Simulation summary

compound & symmetry & system & lab value & functional & remark & result \\
\hline
Sr₂TiO₄ (Ruddlesden-Popper) & - & I4/mmm phase under -0.5% (001) epitaxial strain, Ruddlesden-Popper aristotype axes chosen so that a ≤ b & - & r²SCAN+rVV10 & not checked against measurements & lattice constant a 3.857 Å; lattice constant b 3.857 Å; lattice constant c 12.597 Å; volume per formula unit 93.68 Å³; mean bond angle at the anions that join octahedra 180.0 degrees \\
wz-AlN with a cation-site Sc concentration of 16.7% & - & (0001)-oriented film at -2% biaxial strain, single Al₄₀Sc₈N₄₈ special quasirandom structure & - & DFT-PBEsol & not checked against measurements & lattice constant a 3.123 Å; lattice constant c 5.086 Å \\
wurtzite AlN alloyed with Sc at 41.7% of cation sites, with Sc filling contiguous (0001) planes in turn & - & variable-cell relaxation to zero stress, Al₂₈Sc₂₀N₄₈ supercell & - & DFT-HSE06 & - & lattice constant a 3.272 Å; lattice constant c 5.155 Å \\
B1 AgF & - & - & a = 4.92 Å (cF8) & DFT-r2SCAN & the lattice has imaginary phonons at 295 K in one or more functionals & lattice constant a 4.920 Å \\
Ag1 Mg1 Sb1 & F-43m & - & - & RPBE & without dispersion, so weakly bound layers or chains may lie too far apart & lattice constant a 6.645 Å \\
Gd-doped rutile TiO₂ with 1 Gd replacing Ti and 1 interstitial H per 8 formula units & - & minimum-energy configuration among those examined, no residual stress, sp. gr. P1, rutile parent-cell axes (a ≤ b) & - & DFT-PBEsol & not checked against measurements & lattice constant a 4.668 Å; lattice constant b 4.790 Å; lattice constant c 3.021 Å; volume per formula unit 33.69 Å³; largest deviation of a cell angle from 90° 4.1 degrees \\
MgO in the rock-salt structure with Be occupying 1 of the 16 Mg sites in the cell & - & (111) film at -2% biaxial strain, space group Cm, pseudocubic axes a ≤ b ≤ c & - & r²SCAN+rVV10 & not checked against measurements & lattice constant a 4.129 Å; lattice constant b 4.129 Å; lattice constant c 4.141 Å; volume per formula unit 17.65 Å³; largest deviation of a cell angle from 90° 1.3 degrees \\
polar o-Hf₀.₅Zr₀.₅O₂ co-doped with cation-site Al (3.12%) and anion-site F (1.56%) & - & relaxed lattice parameters and positions (zero stress), one Zr₁₆Hf₁₅AlO₆₃F SQS, no configurational averaging & - & r²SCAN+rVV10 & not checked against measurements & lattice constant a 5.255 Å; lattice constant b 5.029 Å; lattice constant c 5.061 Å \\
polar o-HfO₂ co-doped with cation-site V (3.12%) and anion-site N (1.56%) & - & relaxed lattice parameters and positions (zero stress), one Hf₃₁VO₆₃N SQS, no configurational averaging & - & DFT-r2SCAN & not checked against measurements & lattice constant a 5.255 Å; lattice constant b 5.021 Å; lattice constant c 5.055 Å \\
Pca2_1 ZrO₂:Si with 3.12% Si on the cation sublattice and 1.56% uncompensated O vacancies on the O sublattice & - & relaxed lattice parameters and positions (zero stress), one Zr₃₁SiO₆₃ SQS, no configurational averaging & - & DFT-r2SCAN & not checked against measurements & lattice constant a 5.286 Å; lattice constant b 5.058 Å; lattice constant c 5.068 Å \\
bromellite (BeO) & - & - & a = 2.698 Å & DFT-PBEsol & - & lattice constant a 2.694 Å; lattice constant c 4.376 Å \\
polar orthorhombic (Pca21) ZrO2 with Sn on 18.8% of the cation sites & - & stress-free, one quasi-random Zr26Sn6O64 cell & - & DFT-HSE06 & not checked against measurements & lattice constant a 5.358 Å; lattice constant b 5.037 Å; lattice constant c 5.102 Å \\